Formula, Symmetry, Case, Theory, Work function [eV]
tetragonal MnCrV4, "P4/mmm, #123", "(110) facet, 6.1 Å film", r²SCAN+rVV10, 4.91